Simulation summary

The (11-20) surface of AlB2-type zirconium diboride (7.8 Å film) was studied in PBE (remark: doubtful: the k-mesh, or the interpolation on it, may be too coarse), where its density of states within about 0.2 eV of the Fermi level equals 0.424 states/eV per atom.

Within PBE, the (100) surface of nickel monosilicide [Pmmn] (5.9 Å film) is found to have a density of states within about 0.2 eV of the Fermi level of 0.367 states/eV per atom.

Within rev-vdW-DF2, a sheet of Ta2Te [P4/nmm] (2 layers) is found to have a density of states within about 0.2 eV of the Fermi level of 0.727 states/eV per atom.

Within PBEsol, the (11-20) surface of NdKTe$_{2}$ [R-3m] (4.6 Å film) is found to have a density of states within about 0.2 eV of the Fermi level of 1.774 states/eV per atom, a spin polarisation near the Fermi level of 99.97 % and a largest spin moment on one atom of 3.002 μB.

The (010) surface of W$_{2}$GeSi$_{3}$ [Amm2] (9.1 Å film) was studied in PBE, where its density of states within about 0.2 eV of the Fermi level equals 0.521 states/eV per atom.

Within PBE, the (100) surface of Fe$_{2}$BaS$_{4}$ [I4/m] (7.3 Å film) (remark: doubtful) is found to have a density of states within about 0.2 eV of the Fermi level of 0.959 states/eV per atom.

The (100) surface of CuBiOTe [P4/nmm] (6.0 Å film) was studied in PBE+D3(BJ) (remark: doubtful), where its density of states within about 0.2 eV of the Fermi level equals 0.134 states/eV per atom.

The (100) surface of orthorhombic Ni$_{3}$Ta (4.3 Å film) was studied in r²SCAN (remark: doubtful), where its density of states within about 0.2 eV of the Fermi level equals 0.707 states/eV per atom.

Within LDA, a sheet of SnHfSe$_{3}$Te [Cm] (1 layer) is found to have a density of states within about 0.2 eV of the Fermi level of 0.199 states/eV per atom.

The (11-20) surface of K4ZnCSe [No. 160] (11.1 Å film) was studied in PBE (remark: doubtful), where its density of states within about 0.2 eV of the Fermi level equals 0.230 states/eV per atom.

Within PBEsol, AlCuTi$_{2}$ [Pmmm] is found to have a density of states within about 0.2 eV of the Fermi level of 1.021 states/eV per atom.

Within PBE, the (11-20) surface of ZrHf$_{2}$Lu [P-6m2] (9.7 Å film) is found to have a density of states within about 0.2 eV of the Fermi level of 1.089 states/eV per atom.

Within PBEsol, the (001) surface of Ti$_{4}$ZnAs$_{4}$Se [I4/mmm] (5.1 Å film) is found to have a density of states within about 0.2 eV of the Fermi level of 1.063 states/eV per atom.

The (100) surface of NiCoSi$_{2}$ [Pmn2$_{1}$] (9.4 Å film) was studied in LDA, where its density of states within about 0.2 eV of the Fermi level equals 0.425 states/eV per atom.

Within PBEsol+D3(BJ), the (11-20) surface of SnAgAu$_{2}$ [P-6m2] (8.3 Å film) is found to have a density of states within about 0.2 eV of the Fermi level of 0.286 states/eV per atom.

The (100) surface of NiPd [C2/m] (8.5 Å film) was studied in PBEsol, where its density of states within about 0.2 eV of the Fermi level equals 1.629 states/eV per atom, its spin polarisation near the Fermi level equals -76.32 % and its largest spin moment on one atom equals 0.846 μB.

Within PBE, the (11-20) surface of MoNbN$_{2}$ [P-6m2] (7.2 Å film) is found to have a density of states within about 0.2 eV of the Fermi level of 0.493 states/eV per atom.

The (11-20) surface of SrHfSbBi [R3m] (6.4 Å film) was studied in optB88-vdW, where its density of states within about 0.2 eV of the Fermi level equals 0.927 states/eV per atom.

Within LDA, MoTiN [I4$_{1}$md] is found to have a density of states within about 0.2 eV of the Fermi level of 0.818 states/eV per atom.

Within LDA, the (11-20) surface of Cr2SbTe [P-6m2] (8.0 Å film) is found to have a density of states within about 0.2 eV of the Fermi level of 0.626 states/eV per atom, a spin polarisation near the Fermi level of 16.70 % and a largest spin moment on one atom of 3.175 μB.

TiSi [Cmmm] was studied in WC, where its density of states within about 0.2 eV of the Fermi level equals 0.533 states/eV per atom.

The (110) surface of AlCo$_{2}$Nb [P4/mmm] (5.9 Å film) was studied in PBE, where its density of states within about 0.2 eV of the Fermi level equals 0.853 states/eV per atom.

The (11-20) surface of PtCo [R-3m] (5.3 Å film) was studied in PBEsol, where its density of states within about 0.2 eV of the Fermi level equals 1.253 states/eV per atom, its spin polarisation near the Fermi level equals -72.57 % and its largest spin moment on one atom equals 2.023 μB.

WSiC$_{2}$ [R3m] was studied in PBEsol, where its density of states within about 0.2 eV of the Fermi level equals 0.400 states/eV per atom and its mean Fermi velocity equals 3.406 10⁵ m/s.

Within r²SCAN, the (110) surface of Al$_{3}$Au$_{3}$Ni$_{2}$ [P4mm] (9.2 Å film) (remark: doubtful) is found to have a density of states within about 0.2 eV of the Fermi level of 0.410 states/eV per atom.

SnZrTe$_{4}$ [P2/m] was studied in PBE, where its density of states within about 0.2 eV of the Fermi level equals 0.460 states/eV per atom.

Within PBEsol, the (110) surface of NiPdMn$_{2}$ [P4/mmm] (6.1 Å film) is found to have a density of states within about 0.2 eV of the Fermi level of 0.640 states/eV per atom, a spin polarisation near the Fermi level of -22.86 % and a largest spin moment on one atom of 3.784 μB.

The (100) surface of Au$_{2}$Sc [I4/mmm] (5.3 Å film) was studied in PBE, where its density of states within about 0.2 eV of the Fermi level equals 0.763 states/eV per atom.

Fe2CoPd [P4/mmm] was studied in AM05, where its density of states within about 0.2 eV of the Fermi level equals 0.754 states/eV per atom, its mean Fermi velocity equals 3.257 10⁵ m/s, its spin polarisation near the Fermi level equals -60.85 % and its largest spin moment on one atom equals 2.862 μB.

The (110) surface of Ru$_{2}$NbTi [P4/mmm] (4.4 Å film) was studied in r²SCAN, where its density of states within about 0.2 eV of the Fermi level equals 0.829 states/eV per atom.

The (11-20) surface of CuCo$_{6}$ [R-3m] (4.9 Å film) was studied in PBEsol, where its density of states within about 0.2 eV of the Fermi level equals 1.023 states/eV per atom, its spin polarisation near the Fermi level equals -66.75 % and its largest spin moment on one atom equals 1.844 μB.

The (111) surface of In$_{3}$Lu [Pm-3m] (10.4 Å film) was studied in PBE (remark: doubtful), where its density of states within about 0.2 eV of the Fermi level equals 0.492 states/eV per atom.